{"formula": "monoclinic Ge3C2", "sg": "Cm, monoclinic", "xc": "r2SCAN", "density of states within about 0.4 eV of the Fermi energy [states/eV per atom]": 0.189}